{"formula": "α-alumina", "case": "Zn-H pair (Zn(Al)–H(i)), charge +2, spin 1, about C1 symmetry, nucleus: H with 1 O at 0.99 Å, part of the defect, 2.93 Å from the atom with the most spin", "xc": "r²SCAN on HSE06 geometries", "isotropic ¹H HFCC a_iso [MHz]": -0.39, "axial component b of the ¹H hyperfine tensor (with A∥ = a + 2b) [MHz]": 1.98, "local spin population from Voronoi analysis [electrons]": 0.001}